CH2CH(ads) on CH-precovered Ir(111) with a CH areal density of 7.8 × 10^14 cm⁻², periodic surface cell of 1.03 square nanometres by optB88-vdW//rev-vdW-DF2 (remark: the same calculation in rev-vdW-DF2 missed its lab check on clean surfaces) → energy of formation from CH4(g) and H2(g) 1.78 eV
low-density non-crystalline InGaZnO4 (mass density 5.53 g/cm³), O atom (bonded to 1 In, 1 Ga and 1 Zn at 1.84 to 2.15 Å), quenched, defect-free, sample ID 4 by r2SCAN with semicore states (remark: such values missed their lab check; a learned potential made the glass) → ¹⁷O NMR quadrupolar coupling parameter C_Q 5.61 MHz
H-covered Si(001)-2×1 with unrebonded SB steps, reaction Si2H6(g) + H* → Si2H5* + H2(g) (exchange with a surface group; the molecule's Si atom gives one of its own H atoms to the leaving group, and takes the surface's) at a surface Si atom at a step's edge, 4.73 nm² cell by transition-state theory on HSE06-D3(BJ)//r2SCAN+rVV10 (remark: not checked against measurements) → common logarithm of the barrier-crossing frequency per free site, in s⁻¹, from the gas at 1 Torr and 400 °C -8.9, common logarithm of the barrier-crossing frequency per free site, in s⁻¹, from the gas at 1 Torr and 600 °C -5.9, common logarithm of the barrier-crossing frequency per free site, in s⁻¹, from the gas at 1 Torr and 800 °C -3.9, common logarithm of the barrier-crossing frequency per free site, in s⁻¹, from the gas at 1 Torr and 1000 °C -2.6, common logarithm of the rate constant in s⁻¹ for the adsorbed reactant to cross the barrier at 400 °C -1.8, common logarithm of the rate constant in s⁻¹ for the adsorbed reactant to cross the barrier at 600 °C 1.7
OH-terminated amorphous HfO2 (6.7 OH nm⁻²), reaction C4H10O3P* + H2 → BuPO3H2 + H* at a full inhibitor layer of butylphosphonic acid (bound by BuPO3H2 + OH* → PC4H10O3* + H2O; 3.3 per nm²), supercell area 1.19 nm², p_gas = 10 Pa by transition-state theory on ωB97M-V//r2SCAN+rVV10 (remark: r2SCAN+rVV10 missed its lab check on layers' densities and losses; one patch of a glass that a learned potential made) → activation energy for reaction out of the adsorbed state from the Arrhenius equation at 250 °C 1.84 eV, common logarithm of the forward reaction rate coefficient (per second, from the adsorbed state) at 250 °C -9.2, log10 of the reactive sticking coefficient at 250 °C -31.6